At the HSE06 on r²SCAN+rVV10 geometries level, an NbOI2-type monolayer of NbOI2 (at +2% strain along the halogen-bridged axis with the other axis held, uniform polarization reversal at fixed lattice) (remark: not checked against measurements; not at this method's own saddle) shows a barrier to ferroelectric switching of 28.96 meV per 8-atom cell.